* (101)-oriented alpha-cristobalite SiO2 with 4.9 Q3 Si-OH surface sites per nm², band of the skeletal bend at W bonded to five F and O (mixed with the torsion of OH bonded to Si; one mode per cell) at the reacting site after the step O-SiMe3* + WF6 → O-WF5* + SiMe3F (earlier: SiMe3(NMe2) binds at O-H and loses NMe2 as HNMe2), in-plane cell area of 1.6 nm²: PBEsol (remark: not checked against measurements; the product may have lower forms; less sure, as it couples to atoms that were held) IR band intensity per simulation cell (electric field along the surface normal) 0.1 km/mol
* clean Cu(111), band of the C-C stretch of CH bonded to two C and Ru (the higher in wavenumber of 2 such; 2 modes per cell) at the reacting site after the step RuCp2 → Ru(C5H5)* + C5H5*, in-plane cell area of 0.9 nm²: PBEsol (remark: not checked against measurements; the product may have lower forms) IR band intensity per simulation cell (electric field along the surface normal) 0.0 km/mol
* Ge(100)-(2×1)-H phase with all dimers doubly occupied as H–Ge–Ge–H, band of the umbrella of CH3 bonded to C (mixed with the wag of CH2 bonded to C and N; one mode per cell) at the reacting site after the step Ge-H* + Hf(NEtMe)4 → Ge-NEtMe* + HfH(NEtMe)3, in-plane cell area of 1.3 nm²: PBEsol (remark: not checked against measurements; the product may have lower forms; rough, from few k-points) infrared intensity per cell, sum of the two in-plane polarizations 6.2 km/mol
* β-Si3N4(0001) surface terminated with 6.0 NH2 and 6.0 NH per nm², band of the antisymmetric C-H stretch of CH3 bonded to O (4 modes per cell) at the reacting site after the step N-H* + Si(nPr)(OMe)3 → N-Si(nPr)(OMe)2* + MeOH, in-plane cell area of 1.5 nm²: r²SCAN+rVV10 (remark: not checked against measurements; the product may have lower forms) IR band intensity per simulation cell (electric field along the surface normal) 18 km/mol